DFT results

interface between PtGa₂ and InAlAs₂(110) by r2SCAN with HSE06 band edges (remark: this method failed a lab check: a barrier's change between two contacts on one III–V crystal; this method failed a lab check: a barrier's change between two nitrides or other such compounds on Si or Ge) => n-type SBH 0.59 eV, p-type SBH 0.77 eV
film of orthorhombic TaVO₅(100) on rhombohedral Sr₃P₂O₈(01-12) by r2SCAN+rVV10 => ideal work of separation (W_sep) 1.04 J/m², minimum interfacial distance 2.05 Å, interface dipole 2.04 eV
interface between Nb₃Ir and 3C-SiC(110) by r2SCAN with HSE06 band edges (remark: this method failed its lab check) => n-type SBH 0.15 eV, p-type SBH 2.07 eV
P-6m2 WC(10-11) on Pnma MgB4(100) by r2SCAN+rVV10 (remark: this method failed a lab check: work of separation) => ideal work of separation (W_sep) 3.42 J/m²
Ge on (110) Si with C substitution for either Ge or Si at the interface, 1.59×10¹⁴ cm⁻² by r²SCAN => impurity energy at the interface relative to the Si interior -0.07 eV, impurity energy at the interface relative to the Ge interior -0.29 eV, E(impurity in Ge) − E(impurity in Si) 0.22 eV, change in the band-edge discontinuities (Ge side minus Si side) -0.01 eV
V(110) on TeO2(101) (paratellurite structure) by r2SCAN+rVV10 with HSE06 band edges (remark: the interface didn't stay intact) => n-type SBH 1.76 eV
film of C49 ZrSi₂(001) on fergusonite NdNbO₄(010) by r2SCAN+rVV10 => minimum interfacial distance 1.82 Å, interface dipole 0.94 eV
orthorhombic FeB(110)/rhombohedral RbYS₂(10-14) by r2SCAN+rVV10 with HSE06 band edges (remark: this method failed a lab check: a barrier's change between two metals on one substrate) => n-type SBH 1.29 eV, p-type SBH 1.93 eV
film of bcc Nb(110) on fcc Al(110) by r2SCAN+rVV10 => ideal work of separation (W_sep) 3.62 J/m², minimum interfacial distance 2.70 Å, Φ(film) − Φ(substrate) 0.55 eV
a-Ti₀.₆Ca₀.₄O₁.₁₆N₀.₂₉ on GaN by dielectric-dependent PBE0 (remark: a learned potential made the glass) => calculated dielectric film band gap (E_g) 4.098 eV
film of tetragonal BaCu₂O₂(112) on trigonal AgScSe₂(10-10) by r2SCAN+rVV10 => ideal work of separation (W_sep) 2.03 J/m², minimum interfacial distance 1.90 Å, interface dipole -1.37 eV
Sb3Tl on amorphous SiO2 by r²SCAN (remark: a learned potential made the glass) => effective metal work function 3.929 eV, vacuum work function of the electrode cleaved from the insulator 3.773 eV, unrelaxed work of separation 0.141 J/m²
monolayer WSe₂ supported on Ti(10-10) by r2SCAN+rVV10 with HSE06 band edges (remark: the sheet didn't stay whole; this method failed a lab check: a barrier's change between two contacts, against spectra) => n-type SBH 0.873 eV, p-type SBH 0.876 eV
a-ScYO₃ on monolayer WSe₂ by r2SCAN with hybrid band edges (remark: a learned potential made the glass; this method failed its lab check) => ΔE_c (insulator relative to the semiconductor) 2.62 eV, ΔE_v (hole barrier) 1.496 eV
P-4m2 InGaP2(100) [zincblende (110)] on P-4m2 AlInP2(100) [zincblende (110)] by r2SCAN+rVV10 (remark: not checked against measurements) => valence band step from the substrate to the film 0.26 eV, conduction band step from the substrate to the film -0.16 eV
interface between TaSi₂ and SiGe(110) by r²SCAN => interfacial energy 1.61 J/m²